Simulation summary

Q: What does r²SCAN give for Cu2TeS3 (Cc, no. 9) (remark: signs depend on the cell's orientation)?
A: The SHG coefficient d11 is 179 pm/V, the SHG coefficient d12 is -69.9 pm/V, the SHG coefficient d32 is -46.3 pm/V, the SHG coefficient d31 is 38.3 pm/V, the SHG coefficient d13 is 36.9 pm/V and the SHG coefficient d33 is -0.99 pm/V.

Q: What does r²SCAN give for MgCdS2 (R3m, no. 160) (remark: signs depend on the cell's orientation)?
A: The SHG coefficient d33 is -7.01 pm/V, the SHG coefficient d22 is 5.81 pm/V and the SHG coefficient d31 is 3.18 pm/V.

Q: What does r²SCAN give for SrCaP2 (P-62m) (remark: signs depend on the cell's orientation)?
A: The SHG coefficient d11 is 3.36 pm/V.

Task: estimate the r²SCAN result for GeO2 (Cc) (remark: signs depend on the cell's orientation).
Answer: SHG coefficient d11 1.89 pm/V, SHG coefficient d13 -1.30 pm/V, SHG coefficient d12 -1.08 pm/V, SHG coefficient d32 -0.70 pm/V, SHG coefficient d31 0.47 pm/V and SHG coefficient d33 0.24 pm/V

Task: estimate the r²SCAN result for CaMgTi2O6 (R3, no. 146) (remark: signs depend on the cell's orientation).
Answer: SHG coefficient d33 -2.79 pm/V, SHG coefficient d11 -1.09 pm/V, SHG coefficient d22 -0.65 pm/V and SHG coefficient d31 -0.09 pm/V

Q: What does r²SCAN give for Mg2CdZnO4 (I-42m) (remark: signs depend on the cell's orientation)?
A: The SHG coefficient d14 is 5.48 pm/V.

Q: What does r²SCAN give for LiI (P63mc) (remark: signs depend on the cell's orientation)?
A: The SHG coefficient d33 is -0.14 pm/V and the SHG coefficient d31 is -0.11 pm/V.

Task: estimate the r²SCAN result for magnesium indium telluride (MgIn2Te4) (I-4, no. 82) (remark: signs depend on the cell's orientation).
Answer: SHG coefficient d14 69.6 pm/V and SHG coefficient d31 -11.7 pm/V

Q: What does r²SCAN give for AgAuF6 (P312, no. 149) (remark: signs depend on the cell's orientation)?
A: The SHG coefficient d22 is -401 pm/V.

Task: estimate the r²SCAN result for Cd2SeS (I-42d, no. 122) (remark: signs depend on the cell's orientation).
Answer: SHG coefficient d14 -22.6 pm/V

Q: What does r²SCAN give for Ba4GeSiS8 (Pmc21, no. 26) (remark: signs depend on the cell's orientation)?
A: The SHG coefficient d33 is -0.87 pm/V, the SHG coefficient d32 is 0.73 pm/V and the SHG coefficient d31 is -0.72 pm/V.

Task: estimate the r²SCAN result for hafnium zirconate (HfZrO4) (I41md, no. 109) (remark: signs depend on the cell's orientation).
Answer: SHG coefficient d33 0.05 pm/V and SHG coefficient d31 0.03 pm/V

Task: estimate the r²SCAN result for C14H20Cl2N2Na2O7S2 (C2) (remark: signs depend on the cell's orientation).
Answer: SHG coefficient d22 -0.50 pm/V, SHG coefficient d23 0.46 pm/V, SHG coefficient d16 0.02 pm/V and SHG coefficient d14 0.01 pm/V

Task: estimate the r²SCAN result for Zn2PN3 (Cmc21) (remark: signs depend on the cell's orientation).
Answer: SHG coefficient d32 -4.01 pm/V, SHG coefficient d31 -2.92 pm/V and SHG coefficient d33 2.74 pm/V

Q: What does r²SCAN give for GeSi3 (P-4m2, no. 115) (remark: signs depend on the cell's orientation)?
A: The SHG coefficient d31 is 1.51 pm/V.

Q: What does r²SCAN give for Te2SO4F6 (P212121, no. 19) (remark: signs depend on the cell's orientation)?
A: The SHG coefficient d14 is 0.94 pm/V.